Calculated properties

Calculations on VPd3 (space group P6_3/mmc, #194) with rVV10 yield a theoretical band gap of 0.00 eV.